DFT results

Task: estimate the PBEsol result for Sr2ZrNbO6 (P4/mmm, No. 123).
Answer: average DOS within approximately ±0.2 eV of the Fermi level 0.219 states/eV per atom